{"formula": "C4H4N8", "sg": "P21/c, no. 14", "xc": "diffusion Monte Carlo on cohesion (with LDA's fixed nodes)", "diffusion Monte Carlo cohesive energy [eV atom⁻¹]": 4.49}
{"formula": "Ca3MgO4", "sg": "Cmmm, no. 65", "xc": "diffusion Monte Carlo on cohesion (with LDA's fixed nodes)", "diffusion Monte Carlo cohesive energy [eV atom⁻¹]": 5.38}
{"formula": "orthorhombic Sb2Se3", "sg": "Pnma, no. 62", "observed": "cohesive energy 2.82 eV per atom (heats of formation)", "xc": "diffusion Monte Carlo on cohesion (with LDA's fixed nodes)", "diffusion Monte Carlo cohesive energy [eV atom⁻¹]": 2.80}
{"formula": "bazirite (BaZrSi3O9)", "xc": "diffusion Monte Carlo on cohesion (with LDA's fixed nodes)", "diffusion Monte Carlo cohesive energy [eV atom⁻¹]": 6.70}